First-principles data

With PBE+D3(BJ), we obtain for Ga₂TeS (space group P6̄m2, hexagonal) (+1.5% biaxial strain in the (0001) plane, other dimensions held) a lowest optical phonon frequency at Γ (imaginary shown as negative) of 21.79 cm-1.

With PBEsol, we obtain for ZnO (space group P4₂/mnm, tetragonal) (+1% biaxial strain in the (001) plane) a lowest optical phonon frequency at Γ (imaginary shown as negative) of 49.43 cm-1.

With PBE, we obtain for MgGeZn₂O₄ (space group P3m1, trigonal) (on the lattice of MgCdZn2O4) a lowest optical phonon frequency at Γ (imaginary shown as negative) of 16.34 cm-1.

Calculations on Pb2HfTiO6 (space group Fm-3m) with PBEsol yield a lowest optical phonon frequency at Γ (imaginary shown as negative) of -131.8 cm-1 and a direction-averaged optical dielectric constant of 7.511.

With r²SCAN, we obtain for an ultrathin sheet of PdTe₂ a lowest optical phonon frequency at Γ (imaginary shown as negative) of 66.02 cm-1.

With MACE-MPA-0 (machine-learned potential), we obtain for Nb₂C (space group P3̄m1, trigonal) (+1.6% biaxial strain in the (0001) plane) a lowest optical phonon frequency at Γ (imaginary shown as negative) of 148.5 cm-1.

Calculations on InGaAl2P4 (space group P3m1) (+3% biaxial strain in the (0001) plane, other dimensions held) with PBEsol yield a lowest optical phonon frequency at Γ (imaginary shown as negative) of 53.77 cm-1.

With SevenNet-0 (machine-learned potential), we obtain for TaSiC₂ (space group P3m1, trigonal) a lowest optical phonon frequency at Γ (imaginary shown as negative) of 46.91 cm-1.